Calculated properties

formula	symmetry	system	theory	remark	result
orthorhombic WCo<sub>5</sub> intermetallic	Cmmm	-	GGA-PBEsol	-	density of electronic states g(E) within roughly 0.2 eV on either side of the Fermi level 1.270 states/eV per atom; spin polarisation in the vicinity of the Fermi level -25.30 %; G<sub>VRH</sub> 135.9 GPa; polycrystalline Young's modulus (Hill) 347.7 GPa; largest atomic spin magnetic moment 1.027 μB; Voigt-Reuss-Hill Poisson ratio ν<sub>VRH</sub> 0.280
hexagonal Sc<sub>3</sub>Pd<sub>2</sub>GaSn<sub>3</sub> intermetallic	P-6	lattice parameters set to Sc<sub>3</sub>Pd<sub>2</sub>Al<sub>3</sub>Ga values	r²SCAN	-	density of electronic states g(E) within roughly 0.2 eV on either side of the Fermi level 0.317 states/eV per atom
orthorhombic VRh intermetallic	Pmma	-	N12	-	calculated bandgap 0.00 eV
cubic lithium sulfide LiS	F-43m	-	DFT-LDA	-	density of electronic states g(E) within roughly 0.2 eV on either side of the Fermi level 1.438 states/eV per atom; avg. Fermi velocity v<sub>F</sub> 2.805 10⁵ m/s
hexagonal Mn<sub>5</sub>Au intermetallic	P-62m	-	r²SCAN	doubtful: two programs disagree under PBEsol	elastic stiffness coefficient c<sub>33</sub> 185.5 GPa
tetragonal yttrium sulfide YS<sub>2</sub>	P4<sub>2</sub>/mnm	-	BLYP	-	mean atomic volume 28.9 Å³/atom
tetragonal CaGe<sub>2</sub>S<sub>3</sub>	I4/mmm	-	r²SCAN	-	E<sub>form</sub> -0.89 eV/atom
tetragonal IrCo<sub>3</sub>Al<sub>4</sub> intermetallic	P4/mmm	-	DFT-LDA	-	calculated bandgap 0.00 eV
rhombohedral magnesium cadmium telluride MgCd<sub>3</sub>Te<sub>4</sub>	R3m	-	PET-OMat-S (machine-learned potential)	-	mean atomic volume 35.9 Å³/atom
tetragonal yttrium scandium germanide YScGe	I4/mmm	lattice parameters set to YNbGe values	r²SCAN	-	average nearest-neighbor distance 2.878 Å; average nearest-neighbor distance at the 8-coordinate Sc site 2.846 Å
HP1-SiS2	P21/c	-3.6% uniaxial strain along [001], other dimensions held	DFT-LDA	-	calculated bandgap 2.94 eV
tetragonal Nb<sub>4</sub>Sn<sub>3</sub> intermetallic	I4/mmm	-	GGA-PBEsol	-	calculated bandgap 0.00 eV